Simulation summary

Within r2SCAN, a neutral Al-on-Mg antisite (16-fold site) in Mg5Al9 [R-3m] (56-atom cell) is found to have an average outward movement of the atoms coordinating the defect site of -0.023 Å and a maximum change in position of a host atom of 0.057 Å.
Within r²SCAN+D3(BJ), neutral antisite tellurium on the selenium sublattice (site 1 of 3) in hexagonal Nb₂Se₃Te [No. 187] (supercell of 36 atoms) is found to have an average outward movement of the atoms coordinating the defect site of 0.080 Å and a maximum change in position of a host atom of 0.091 Å.
A neutral Y vacancy (12-fold site) in Y3Ru3Zn8 [C2/m] (28-atom cell) was studied in r2SCAN, where its average outward movement of the atoms coordinating the defect site equals -0.102 Å and its maximum change in position of a host atom equals 0.302 Å.
Within r2SCAN, a neutral As vacancy (next to 4 In) in In4GaAs5 [I-4] (40-atom cell) is found to have an average outward movement of the atoms coordinating the defect site of -0.307 Å and a maximum change in position of a host atom of 0.308 Å.
Within r2SCAN, a neutral missing copper atom in cubic TaNi₄Cu [No. 216] (supercell of 24 atoms) is found to have an average outward movement of the atoms coordinating the defect site of -0.005 Å and a maximum change in position of a host atom of 0.022 Å.
Within r2SCAN, a neutral missing carbon atom (next to 6 Hf) in cubic Hf₃VC₄ [No. 221] (supercell of 32 atoms) is found to have an average outward movement of the atoms coordinating the defect site of 0.053 Å and a maximum change in position of a host atom of 0.053 Å.
Neutral antisite rhodium on the gold sublattice (5-fold site) in tetragonal La₂RhAu₃Zn₄ [No. 115] (supercell of 30 atoms) was studied in r2SCAN, where its average outward movement of the atoms coordinating the defect site equals -0.113 Å and its maximum change in position of a host atom equals 0.192 Å.
Within r2SCAN, a neutral missing indium atom in tetragonal Zr₂Pd₂Ag₂InAl [No. 115] (supercell of 32 atoms) (remark: doubtful: the result may have an error that comes from the set-up or the analysis) is found to have an average outward movement of the atoms coordinating the defect site of -0.047 Å.
A neutral S vacancy (site 6 of 7) in Hf2Sn2S7Se [Pm] (24-atom cell) was studied in r²SCAN+D3(BJ), where its average outward movement of the atoms coordinating the defect site equals -0.124 Å and its maximum change in position of a host atom equals 1.082 Å.
A neutral missing indium atom (site 5 of 7) in monoclinic In₇GaP₇Sb [No. 8] (supercell of 32 atoms) was studied in r2SCAN, where its average outward movement of the atoms coordinating the defect site equals -0.056 Å and its maximum change in position of a host atom equals 0.367 Å.
Within r2SCAN, neutral antisite cobalt on the hafnium sublattice (next to 12 Co, 3 Hf and 1 Nb) in rhombohedral Hf₃NbCo₈ [No. 160] (supercell of 36 atoms) is found to have an average outward movement of the atoms coordinating the defect site of -0.054 Å and a maximum change in position of a host atom of 0.330 Å.
Neutral antisite boron on the manganese sublattice in tetragonal Mg₂MnIr₅B₂ [No. 127] (supercell of 40 atoms) was studied in PBEsol (remark: not the ground state), where its average outward movement of the atoms coordinating the defect site equals -0.085 Å and its maximum change in position of a host atom equals 0.101 Å.
Within PBEsol, a neutral missing strontium atom in tetragonal Sr₂Au₃Al₄Sb [No. 115] (supercell of 30 atoms) is found to have an average outward movement of the atoms coordinating the defect site of -0.088 Å and a maximum change in position of a host atom of 1.443 Å.
Within r2SCAN, neutral antisite copper on the nickel sublattice in tetragonal NiCu₃ [No. 139] (supercell of 32 atoms) is found to have an average outward movement of the atoms coordinating the defect site of 0.010 Å and a maximum change in position of a host atom of 0.010 Å.
Within HSE06, a neutral missing aluminum atom in orthorhombic SnAl₂O₄ [No. 40] (supercell of 42 atoms) is found to have an average outward movement of the atoms coordinating the defect site of 0.230 Å and a maximum change in position of a host atom of 1.592 Å.
Within PBEsol, a neutral P vacancy in MnMoP2 [P63/mmc] (32-atom cell) is found to have an average outward movement of the atoms coordinating the defect site of 0.069 Å and a maximum change in position of a host atom of 0.144 Å.